Calculated properties

V3Mn3C4 (vanadium manganese carbide) (space group C2/m, monoclinic) / r2SCAN meta-GGA / density: 5.94 g/cm³ / energy above competing phases: 51 meV/atom / cohesive energy: 5.76 eV/atom / states at Fermi level: 0.42 per eV per atom
NbMoMn3P5 (niobium molybdenum manganese phosphide) (space group Pmma, orthorhombic) / r2SCAN+rVV10 / density: 6.12 g/cm³ / energy above competing phases: 103 meV/atom / cohesive energy: 4.71 eV/atom / states at Fermi level: 0.42 per eV per atom
Ra4AcThMo2O12 (space group P2/m, monoclinic) / HSE06 hybrid DFT / volume: 17 Å³ per atom
Nb5N4 (space group Pmn21) / r2SCAN meta-GGA / energy of formation: -1.2 eV per atom
Mn2TiWO6 (manganese titanium tungsten oxide) (space group P1, triclinic) / r2SCAN+U / bulk modulus: 166 GPa
Zr5C4Sb (space group R-3m, rhombohedral) / r2SCAN meta-GGA / energy of formation: -0.9 eV per atom
FeBe3 (space group P3m1) / r2SCAN meta-GGA / net moment: 0.0 μB per atom
Cu4MoO5 (space group P4/nmm) / r2SCAN meta-GGA / computed band gap: 0.0 eV